| compound | space group | case | measured | theory | remark | result |
|---|---|---|---|---|---|---|
| CeNi4Si | Cmmm | - | - | DFT (PBE) | - | longest Ce bond length in the first coordination shell 3.241 Å |
| rhombohedral KS<sub>3</sub>I | R3m, no. 160 | - | - | DFT-LDA | doubtful: it includes the strain energy of another functional's geometry | ΔE<sub>f</sub> -0.15 eV atom⁻¹ |
| orthorhombic TiSi<sub>2</sub>O<sub>6</sub> | C222, no. 21 | - | - | DFT (PBE) | - | cell volume per atom 16.0 Å³ per atom |
| rhombohedral Ni<sub>3</sub>Cr | R-3m, no. 166 | biaxial ε<sub>∥</sub> = -1.2%, (0001) plane | - | DFT (PBE) | - | strain component in the direction normal to (0001) 0.730 % |
| GaAs (gallium arsenide) | - | same cell size and shape as GaP | unstrained GaAs (zincblende, F-43m): band gap 1.43 eV | PBE0 | - | theoretical electronic band gap 2.52 eV |
| orthorhombic Mn<sub>2</sub>Sr<sub>2</sub>O<sub>5</sub> | Pbam, no. 55 | biaxial ε<sub>∥</sub> = +1.5%, (010) plane | - | SCAN | not the ground state | net magnetic moment μ 0.89 Bohr magnetons per atom |
| monoclinic AlGaB<sub>2</sub>N<sub>4</sub> | Cm, no. 8 | ε<sub>biax</sub> = -3% in the (100) plane, all other strains zero | - | MACE-MPA-0 (machine-learned potential) | - | strain energy E<sub>s</sub> 27.70 meV/atom; mean in-plane stress σ<sub>∥</sub> (positive = tensile) -18.73 GPa |
| CaF2-type nickel disilicide | - | - | - | DFT (PBE) | - | near-Fermi-level density of states (DOS, window half-width ≈ 0.2 eV) 0.303 states/eV per atom; average v<sub>F</sub> 6.866 10⁵ m/s |